DFT results

Formula & Space group & System & Method & Remark & Result & experiment \\
\hline
Hg5Se4Te & No. 119 & - & Stillinger-Weber (force field) & - & shear modulus (Hill average) 17.22 GPa; Young's modulus (Hill average) 46.23 GPa; elastic constant C11 72.14 GPa; elastic constant C12 32.73 GPa; elastic constant C13 40.82 GPa; elastic constant C33 67.14 GPa & - \\
Ti2Ta2Al5Ni & P4mm & - & PET-OMat-S (machine-learned potential) & - & shear modulus (Hill average) 71.49 GPa; Young's modulus (Hill average) 182.0 GPa; elastic constant C11 248.9 GPa; elastic constant C12 52.53 GPa; elastic constant C13 107.4 GPa; elastic constant C33 171.3 GPa & - \\
half-Heusler MgAuSn & - & - & PET-OMat-S (machine-learned potential) & - & shear modulus (Hill average) 10.05 GPa; Young's modulus (Hill average) 28.63 GPa; elastic constant C11 72.55 GPa; elastic constant C12 57.43 GPa; elastic constant C44 12.17 GPa; Poisson's ratio (Hill average) 0.424 & - \\
CuAu-ordered InGaSb2 & No. 115 & - & WC & doubtful & shear modulus (Hill average) 22.46 GPa; Young's modulus (Hill average) 58.00 GPa; Poisson's ratio (Hill average) 0.291; Vickers hardness (empirical estimate) 3.391 GPa; longitudinal speed of sound in a polycrystal 3.713 km/s; transverse speed of sound in a polycrystal 2.015 km/s & - \\
GaP (gallium phosphide) & No. 216 & constrained to the GaAs lattice & r²SCAN & - & shear modulus (Hill average) 48.79 GPa; Young's modulus (Hill average) 110.1 GPa; elastic constant C11 99.97 GPa; elastic constant C12 24.09 GPa; elastic constant C44 57.74 GPa & unstrained GaP (F-43m): Young's modulus = 139 GPa (polycrystal, 298 K), C11 = 141 GPa; unstrained GaP (cubic, F-43m): C12 = 62.5 GPa (single crystal), C44 = 70.5 GPa (single crystal); unstrained GaP (zincblende, F-43m): shear modulus = 58 GPa (isotropic polycrystal average) \\
Ca2In3As3 (calcium indium arsenide) & No. 99 & - & SevenNet-l3i5 (machine-learned potential) & - & shear modulus (Hill average) 4.96 GPa; Young's modulus (Hill average) 13.82 GPa; elastic constant C11 37.96 GPa; elastic constant C12 15.86 GPa; elastic constant C13 16.28 GPa; elastic constant C33 26.26 GPa & - \\
Ga2PAs & No. 115 & - & GFN1-xTB (tight binding) & - & shear modulus (Hill average) 29.51 GPa; Young's modulus (Hill average) 76.62 GPa; elastic constant C11 107.0 GPa; elastic constant C12 34.95 GPa; elastic constant C13 48.07 GPa; elastic constant C33 93.16 GPa & - \\
HTiS2 & No. 63 & - & PET-OMat-S (machine-learned potential) & - & shear modulus (Hill average) 31.76 GPa; Young's modulus (Hill average) 82.99 GPa; Poisson's ratio (Hill average) 0.307; longitudinal speed of sound in a polycrystal 6.104 km/s; transverse speed of sound in a polycrystal 3.223 km/s; elastic Debye temperature 431.7 K & - \\
InGaNSb & No. 25 & - & SevenNet-0 (machine-learned potential) & doubtful: it relaxed to a cell whose proportions differ from the given one's by over 8% & shear modulus (Hill average) 6.93 GPa; Young's modulus (Hill average) 19.47 GPa; Poisson's ratio (Hill average) 0.405; longitudinal speed of sound in a polycrystal 2.714 km/s; transverse speed of sound in a polycrystal 1.086 km/s; elastic Debye temperature 129.5 K & - \\
MgCo6Si6 (magnesium cobalt silicide) & No. 191 & - & SevenNet-l3i5 (machine-learned potential) & - & shear modulus (Hill average) 82.34 GPa; Young's modulus (Hill average) 216.1 GPa; elastic constant C11 270.6 GPa; elastic constant C12 112.9 GPa; elastic constant C13 129.2 GPa; elastic constant C33 518.8 GPa & - \\
Sc3AlN4 (scandium aluminum nitride) & No. 47 & - & PET-MAD-S 1.6 (machine-learned potential) & - & shear modulus (Hill average) 170.0 GPa; Young's modulus (Hill average) 401.1 GPa; Poisson's ratio (Hill average) 0.180; longitudinal speed of sound in a polycrystal 10.10 km/s; transverse speed of sound in a polycrystal 6.310 km/s; elastic Debye temperature 942.3 K & - \\
Ti-Ta-Co compound TiTaCo6 & No. 123 & - & EAM (force field) & - & shear modulus (Hill average) 67.95 GPa; Young's modulus (Hill average) 181.6 GPa; elastic constant C11 236.8 GPa; elastic constant C12 166.9 GPa; elastic constant C13 157.1 GPa; elastic constant C33 230.8 GPa & - \\